PBEsol on r2SCAN+rVV10 geometries gives a freestanding Hf0.5Zr0.5O2 membrane with (010) faces and 6 cation layers, derived from the polar oIII polymorph (Pca2_1) (polar axis c, Hf and Zr in alternate planes, 2×1 cell, bare, doped with 1 Si for Hf per 53 Å² cell, dopants in the second cation layer) (remark: not checked against measurements) a Si solution energy E_sol (α-cristobalite as source, monoclinic HfO2 as by-product) of -0.155 eV per Si and a vacuum-level offset of the doped film minus that of the undoped film (dopant-side face relative to the opposite face) of 0.12 eV.